Computed values

With SevenNet-l3i5 (machine-learned potential), we obtain for the neutral point defect V_F in Cu1 F6 Y1 in R-3, No. 148 (32-atom simulation cell, with respect to the elemental phases) a formation enthalpy of 1.63 eV. With r2SCAN+rVV10, we obtain for Mg1 Nb2 O8 Zr1 in P2, No. 3 a calculated width of the largest electronic gap close to EF of 3.805 eV and a calculated HOMO-LUMO energy gap ΔEHL of 3.805 eV. Calculations on W substituting for Sc in ScRhPt2 in P4/mmm (1 in 8) with LDA (VWN) yield an electronic density of states near the Fermi level (within about 0.4 eV) of 0.725 states/eV per atom. Calculations on IrRh2Al3 in P4/mmm with hybrid DFT (HSE06) yield an electronic density of states near the Fermi level (within about 0.4 eV) of 0.203 states/eV per atom. With DFT (r2SCAN), we obtain for the point defect Cd_Al in Al1 Cu2 Ga1 Se4 in I-42m, No. 121 (1 of 5 replaced) a lattice constant a of 5.571 Å, a lattice parameter c of 11.32 Å, an average distance from the dopant site to its 4 nearest neighbors of 2.621 Å and a volume change per atom of 1.285 %. With DFT (PBEsol), we obtain for Al2 Fe9 Ga1 in P-3m1, No. 164 an electronic density of states near the Fermi level (within about 0.4 eV) of 0.714 states/eV per atom, a spin polarization near EF of -18.55 %, a Hill shear modulus of 59.78 GPa, a VRH Young's modulus of 161.7 GPa, a Γ-point frequency of the computational cell's topmost phonon branch of 377.1 1/cm and a largest local spin magnetic moment μ_spin of 2.330 Bohr magnetons. With DFT (PBEsol), we obtain for the neutral point defect Si_i in Ba5 Ga1 Si2 in I4/mcm, No. 140 (32-atom simulation cell, with respect to the elemental phases) a formation enthalpy of 0.11 eV. With DFT (PBEsol), we obtain for a sheet of Nb2 Rh1 S6 an electronic density of states near the Fermi level (within about 0.4 eV) of 0.379 states/eV per atom.